GGA-PBE gives cubic SrTiO3 (Pm-3m) (+0.5% biaxial strain in the (001) plane) a strain-induced change in total energy of 0.565 meV/atom and a mean in-plane stress (negative in compression) of 1.700 GPa.